DFT results

formula; method; shortest bond from adsorbate B to surface Ir [Å]; B-F bond length within the adsorbate [Å]
BF adsorbed on Ir(100); rev-vdW-DF2; 2.27; 1.33